Simulation summary

Calculations on a PdSn4(001) slab (space group No. 68) (12.8 Å film) with PET-OMAD-S (machine-learned potential) yield a surface energy of 0.76 J/m².